crystal, symmetry, method, remark, result
Y2PS, P4/mmm, LDA, doubtful, alloy formation enthalpy from the Fm3̄m parent compounds YS and YP -54.88 meV/atom
In₂SeS, R3m, PBEsol+D3(BJ), -, formation energy per atom -0.52 eV atom⁻¹